compound & case & method & length of its Si-Si bond to the surface (before the kick) [Å] & mean Si–H bond distance within the group prior to the kick [angstrom] & net charge of the group from Bader analysis before the impulse [e] \\
\hline
Si(110), with one H on each top Si atom, then modified (added H: 3.2 per nm²) & recoil ejection of SiH3 from the surface, kick along the outward normal to the group SiH3 as a whole, which has 1 Si-Si bond to the surface and whose Si lies 0.91 Å below the highest atom, 1.25 nm² cell at 0 K & DFT-r2SCAN & 2.35 & 1.49 & 0.06 \\